Cu3Ti (Pmmn) by r²SCAN → formation energy from the elements -0.09 eV/atom
As5Ga3In3P (R3), uniaxially strained by +0.5% along [0001] by r²SCAN → avg. transverse strain εT -0.086 %
C5H8O3S2 (P21/c) by rVV10 → CBM effective mass 2.29 m₀
CGe3Si2 (P3m1), uniaxially strained by -1.5% along [0001] by HSE06 → calculated Eg 0.00 eV
Cs2CuIrCl6 (Fm-3m) by HSE06 → mass density 4.831 g/cm3, ⟨dNN⟩ 2.643 Å, a-axis length 10.03 Å, mean bond length between the Cu site and its 6 nearest neighbours 2.630 Å
Ag2MgO4Si (I-4), at a pressure of 4 GPa by SCAN → CBM effective mass 0.39 m₀
β-acetonitrile (C2H3N) (Cmc21) by HSE06+D3 → calculated direct band gap 8.419 eV, harmonic average of the effective mass of holes over crystal directions 2.042 m₀
Ag2Cu3PdSn6 (P3m1) by HSE06 → calculated Eg 0.00 eV
Ca3LaPd4 (P4/mmm) by WC (remark: doubtful: it includes the strain energy of another functional's geometry) → formation energy from the elements -0.67 eV/atom
AlMo4Ti5 (P4/mmm) by r2SCAN-L → formation energy from the elements -0.15 eV/atom
Au5Ni (P2/m) by MACE-MPA-0 (machine-learned potential) → G_VRH 27.59 GPa, Young's modulus (Voigt–Reuss–Hill average) 77.69 GPa, Voigt-Reuss-Hill Poisson ratio ν_VRH 0.408, polycrystalline longitudinal sound velocity 3.223 km/s, shear sound speed (polycrystalline) 1.271 km/s, Debye temperature derived from elastic moduli 167.1 K
LaF2I (R-3m), +3% biaxial strain in the (0001) plane by r2SCAN+rVV10 → calculated direct band gap 3.562 eV
Re3MoS4Te4 (R3m) by LDA (remark: doubtful: it includes the strain energy of another functional's geometry) → formation energy from the elements -0.53 eV/atom
CrCuGa2Ir2Mn2 (P-4m2) by LDA (remark: doubtful) → net magnetic moment μ 0.60 Bohr magnetons per atom
BPd6Sc2 (Fm-3m) by PBEsol → calculated Eg 0.00 eV
Ta4V3 (R-3), constrained to the V3Mo4 lattice by r²SCAN → DOS near EF (about ±0.4 eV) 1.340 states/eV per atom
InSbSeTe2 (R3m), at a pressure of 2 GPa by r2SCAN+D3(BJ) → cell volume per atom 28.5 Å3/atom
CuIr3Zn4 (Cmcm) by optB88-vdW → DOS near EF (about ±0.4 eV) 0.425 states/eV per atom
B2Fe2Mn (P4/mbm) by HISS → net magnetic moment μ 1.55 Bohr magnetons per atom
Bi2S4Sb (Imma), uniaxially strained by -1% along [100] by HSE06 → cell volume per atom 26.3 Å3/atom
Hf2Hg3Rh (P4mm) by LDA → DOS near EF (about ±0.2 eV) 0.581 states/eV per atom
AlCo4Mn3 (Cmmm), +1.5% biaxial strain parallel to (001) by PBEsol → longest Mn bond length in the first coordination shell 2.444 Å, lattice strain perpendicular to the (001) planes -1.498 %
Ti5Ir7 (P-3m1) by PBEsol → mass density 14.19 g/cm3, ⟨dNN⟩ 2.633 Å, a-axis length 5.182 Å, length of lattice vector c 7.975 Å, first-shell ⟨d⟩ at the Ir site 2.746 Å
HfGeO4 (Cmmm) by SevenNet-0+D3(BJ) (machine-learned potential) → formation energy from the elements -2.64 eV/atom